Ca2MgS3 (Immm), (010) surface, 13.8 Å film | r2SCAN+D3(BJ) | computed band gap: 3.15 eV
HfPdAgIn (F-43m) | r2SCAN+rVV10 | volume: 17.9 Å³/atom
Ta2WN3 (P-6m2) | r²SCAN | density of states within about 0.2 eV of the Fermi level: 0.355 states/eV per atom
Sc2Se3, Cd on the Sc site in a sheet, substitution level 1/14 | r²SCAN | lattice constant a: 3.871 Å | height between the outermost atoms: 6.413 Å | mean distance from the doped site to its 6 nearest neighbours: 3.129 Å | change in area per atom: -0.354 %
Ca2Rh3P (R-3m) | r2SCAN+rVV10 | density of states within about 0.4 eV of the Fermi level: 0.457 states/eV per atom
Ag10CuAu3 (Pm) | PBEsol (remark: doubtful: the k-mesh, or the interpolation on it, may be too coarse) | lattice constant a: 4.945 Å | lattice constant b: 2.839 Å
LiMgH3 (R-3), (11-20) slab, slab thickness = 5.0 Å | WC | ionization energy: 4.88 eV
RhPt2Bi4, film with its surfaces parallel to the (001) planes, ≈12-Å-thick layer, indices in the ordered crystal's lattice basis | HSE06 | density of states within about 0.2 eV of the Fermi level: 0.462 states/eV per atom
Al5As4Sb (Imm2), neutral As vacancy (site 1 of 2), 30-atom cell, from the pure elements | r²SCAN | defect formation energy: 4.38 eV
TaGeSb (P4/nmm) | mBEEF (remark: doubtful: it includes the strain energy of another functional's geometry) | energy of formation: -0.21 eV/atom
vacancy-ordered double perovskite Cs2ZrCl6, (111) slab, slab thickness = 12.0 Å | HSEsol | ionization energy: 7.79 eV
RbLi2AcBiSb (C2/m) | r2SCAN+D3(BJ) | computed band gap: 1.02 eV
LaFeAl2O6 (R3), F substituting for O (site 1 of 2), 16.7% F | HSE06 (remark: not the ground state) | computed gap between filled and empty levels: 3.578 eV | net spin moment of the cell: 4 μB | largest spin moment on one atom: 3.531 μB
YSc3In2N6 (P-3m1), neutral antisite Sc on the In sublattice, supercell size: 36 atoms, reference: pure elements | LDA (remark: doubtful: it includes the strain energy of another functional's geometry) | defect formation energy: -4.31 eV
TeSO4 (Ima2) | r²SCAN | volume: 14.9 Å³/atom
LaHfSbO6 (P312), (11-20) surface, 8.1 Å film | HSE06 | electron affinity: 3.52 eV
Ca2Rh (Fm-3m), (111) slab, slab thickness = 3.9 Å | r2SCAN+D3(BJ)-ATM+SOC | surface energy: 0.67 J/m2
MnS2O6F2 (P-3), 2D sheet, 2 monolayers | r2SCAN+rVV10 | ionization energy: 6.49 eV
ordered ScNbFeSi1.5Ge0.5 (Cm) | MACE-MPA-0 (machine-learned potential) | bulk modulus: 148 GPa
Mg3PtPd2 (P4/mmm) | r2SCAN+SOC | density of states within about 0.2 eV of the Fermi level: 0.240 states/eV per atom
Mo3WCo2Ni8Cu2 (I4/mmm) | PET-OMat-S (machine-learned potential) | energy of formation: 0.17 eV/atom
SrV2O6 (C2/c), (001) surface, 5.6 Å film | PBEsol+U (remark: doubtful: it includes the strain energy of another functional's geometry) | surface energy: 0.42 J/m2
Ta23TiAl6C18 (P31m) | vdW-DF-C09 | density of states within about 0.4 eV of the Fermi level: 0.295 states/eV per atom
Fe6SiGe2 (P-62m), (10-10) slab, slab thickness = 5.6 Å | PBEsol+SOC | surface energy: 2.09 J/m2